DFT results

PET-OMat-S (machine-learned potential) predicts that Cu<sub>4</sub>NiAg (Amm2, No. 38) has a θ<sub>D</sub> from the mean sound velocity of 322.1 K.

DFT-PBEsol gives MgHfZr (P21/m) (2 + 2 superlattice) an average DOS within approximately ±0.4 eV of the Fermi level of 0.759 states/eV per atom, a Hill-averaged shear modulus G<sub>H</sub> of 46.96 GPa, a VRH Young's modulus of 116.9 GPa, a Hill-averaged Poisson ratio of 0.245, a polycrystalline longitudinal sound velocity of 4.367 km/s and a polycrystalline transverse sound velocity of 2.539 km/s.